| formula | symmetry | case | theory | remark | result | lab value |
|---|---|---|---|---|---|---|
| tetragonal Cd2 Ge1 P4 Pb1 | I4̄ | - | DFT (PBEsol) | - | computed smallest valence-to-conduction band gap at the same k-point 0.160 eV | - |
| rhombohedral Pt1 S6 Sn1 Ti1 | R3 | +2% (0001) biaxial strain | rev-vdW-DF2 | doubtful: the cells may differ in a second way, such as a distortion that only some of them made, so their differences needn't come from the stated change | E(ε) − E(0) 6.635 meV per atom; average in-plane stress (tensile positive) 2.291 GPa | - |
| orthorhombic Ba1 Cs1 I3 | Cmcm | - | MACE-MPA-0 (machine-learned potential) | - | bulk modulus K 11 GPa | - |
| cubic Bi1 In1 Ta6 | Pm3̄ | - | DFT (PBEsol) | - | DOS near E_F (about ±0.2 eV) 1.209 states/eV per atom | - |
| monoclinic Ge4 Ti3 Zr2 | P2₁/c | - | DFT (PBEsol) | - | computed energy gap 0.0 eV | - |
| monoclinic Ba2 Sn1 Te3 | C2/c | at p = 1.5 GPa | DFT (r2SCAN) | - | mean atomic volume 39 Å^3/atom | - |
| monoclinic Ag1 Al1 Y1 | C2/m | - | BLYP | doubtful: it includes the strain energy of another functional's geometry | E_form -0.5 eV atom⁻¹ | - |
| AgTlS2 | R-3m | - | DFT (r2SCAN) | - | DOS near E_F (about ±0.2 eV) 0.437 states/eV per atom; average Fermi velocity 4.340 10⁵ m/s | - |
| Pb4SnSe3Te2 | R3m | -0.75% biaxial strain in the (11-20) plane | DFT (PBEsol) | - | mean atomic volume 30 Å^3/atom | - |
| rhombohedral Br6 Pb1 Pd1 | R3̄m | - | BEEF-vdW | doubtful: the gap is so narrow that the bands may be inverted | conduction-band effective mass 0.22 mₑ | - |
| orthorhombic Co1 Mn5 | Amm2 | - | RPA@r2SCAN | - | E_form 0.0 eV atom⁻¹ | - |
| CaB2S4 | I4/m | - | r2SCANh | - | computed energy gap 3.8 eV | - |
| GaAl4As2Sb3 | I-4m2 | -1.5% biaxial strain in the (001) plane | hybrid DFT (HSE06) | - | computed smallest valence-to-conduction band gap at the same k-point 1.705 eV; E(ε) − E(0) 3.966 meV per atom; average in-plane stress (tensile positive) -1.560 GPa | - |
| orthorhombic Al6 Ni3 Pt2 Ti1 | Amm2 | +2.25% uniaxial deformation along [100] | DFT (PBEsol) | - | mean atomic volume 13 Å^3/atom | - |
| cubic ordered Ba₀.₅Sr₀.₅NbO₃ | Fm3̄m | - | DFT (PBEsol) | - | DOS near E_F (about ±0.2 eV) 0.236 states/eV per atom | - |
| cubic perovskite KTaO₃ | - | +1% equibiaxial strain in (110), other strain components zero | hybrid DFT (HSE06) | - | mean distance to the closest neighbouring atom 2.169 Å; min. Ta–1NN distance 2.004 Å; maximum distance from Ta to its first-shell neighbors 2.014 Å | - |
| monoclinic Mo5 Ru1 | C2/m | - | DFT (PBEsol) | - | mean atomic volume 15 Å^3/atom | - |
| hexagonal As1 Ca1 Cu1 | P6̄m2 | - | DFT (r2SCAN) | - | elastic stiffness constant C13 24.45 GPa; elastic stiffness constant C33 111.4 GPa; elastic stiffness constant C44 30.05 GPa; Poisson's ratio (Voigt–Reuss–Hill average) 0.244; longitudinal sound velocity v_l (polycrystalline) 5.127 km s⁻¹; S-wave velocity of the polycrystalline material 2.984 km s⁻¹ | - |
| monoclinic Na1 S2 Sb1 | C2/m | +3% (001) biaxial strain | DFT (r2SCAN) | - | unit-cell edge length a 13.10 Å; cell parameter along the b axis 5.716 Å; lattice constant c 5.855 Å; crystal density 3.560 g/cm3; mean distance to the closest neighbouring atom 2.575 Å; min. Sb–1NN distance 2.405 Å | unstrained Na1 S2 Sb1 (β, NaCl type, high-temperature modification, Fm-3m): density = 3.54 g/cm³ (directly measured, not X-ray density) |
| tetragonal Ag1 Al2 Cu1 Ir2 | P4mm | - | PET-OMat-S (machine-learned potential) | - | polycrystalline shear modulus in the Voigt-Reuss-Hill approximation 56.65 GPa; Young's modulus (Voigt–Reuss–Hill average) 151.3 GPa; elastic stiffness constant C11 236.0 GPa; elastic stiffness constant C12 117.4 GPa; elastic stiffness constant C13 135.1 GPa; elastic stiffness constant C33 157.7 GPa | - |
| monoclinic P3 W2 | C2/m | - | DFT (r2SCAN) | - | DOS near E_F (about ±0.2 eV) 0.303 states/eV per atom | - |
| C4Cl6 | C2/m | at 6 GPa | DD-RSH-CAM | - | computed smallest valence-to-conduction band gap at the same k-point 6.763 eV | - |
| rhombohedral F6 Re1 Sr1 | R3̄m | - | PBEsol+SOC | - | net magnetization 0.4 Bohr magnetons per atom | - |
| tetragonal Nb3 Ru5 Ti2 | P4/mmm | +4.5% [001]/[110] shear strain | AM05 | - | DOS near E_F (about ±0.2 eV) 0.923 states/eV per atom | - |
| ScAlCl6 | - | sheet, +0.75% biaxial strain in its plane | SCAN | - | EA 4.1 eV | - |
| monoclinic S4 Se2 Sn2 Zr1 | Cm | +1.6% uniaxial deformation along [010] | rev-vdW-DF2 | - | conduction-band effective mass 0.47 mₑ | - |
| tetragonal ordered RaSrSi₀.₅Ge₀.₅ | P4̄m2 | in the unit cell of Ba₂Sr₂SiGe | DFT (r2SCAN) | - | computed energy gap 0.3 eV | - |
| trigonal B1 O5 P1 Sr1 | P3₂21 | in the unit cell of BaBPO₅ | DFT (PBEsol) | - | threshold energy for strong absorption (10 per micrometer) 6.924 eV; reflectance at 589 nm 6.969 %; real refractive index (589 nm) 1.717; k (589 nm) 0.000; real refractive index (193 nm) 2.079; k (193 nm) 0.030 | - |
| orthorhombic Ag3 As1 S4 | Pmn2₁ | +2.25% [100]/[010] shear strain | hybrid DFT (HSE06) | - | mean distance to the closest neighbouring atom 2.318 Å; min. As–1NN distance 2.174 Å; maximum distance from As to its first-shell neighbors 2.190 Å | - |
| rhombohedral F6 Ga1 Tl1 | R3̄ | +3% equibiaxial strain in (0001), other strain components zero | hybrid DFT (HSE06) | - | mean distance to the closest neighbouring atom 1.936 Å; min. Tl–1NN distance 2.166 Å; maximum distance from Tl to its first-shell neighbors 2.166 Å | - |
| tetragonal Co1 Fe14 Ni1 | I4/mmm | - | SCAN+rVV10 | - | DOS near E_F (about ±0.4 eV) 0.568 states/eV per atom; DOS spin polarization near E_F -30.48 %; maximum site-projected spin moment 2.669 μB | - |
| trigonal Ge2 S2 Sn1 Te1 | P3m1 | - | DFT (LDA) | - | conduction-band effective mass 0.30 mₑ | - |